DFT results

Compound, System, Functional, Remark, Result
low-cristobalite SiO₂(101) (single-silanol coverage: 4.9 nm⁻²), "band of the bend of CH bonded to two C and Hf (mixed with the C-C stretch of CH bonded to two C and Hf; the 4th highest in wavenumber of 6 such; 2 modes per cell) at the reacting site after the step O-Hf(C5H5)(NMe2)2* → O-HfH(C5H5)(NMe2)* + MeN=CH2 (earlier: HfCp(NMe2)3 binds at O-H and loses NMe2 as HNMe2), lateral cell size 1.6 nm²", rev-vdW-DF2, not checked against measurements; the product may have lower forms, IR intensity per cell from the dynamic dipole normal to the surface 6.7 km/mol
Si(001)-2×1 with all other surface sites capped by H, "band of the rock of SiH3 bonded to Si (2 modes per cell) at the reacting site after the step Si2H6(g) → SiH3* + SiH3* (at neighbouring atoms of two dimers in one row (bare Si and bare Ge)), lateral cell size 2.4 nm²", GGA-PBEsol, "not checked against measurements; the product may have lower forms; rough, from few k-points", in-plane infrared intensity I_x + I_y per cell 2.8 km/mol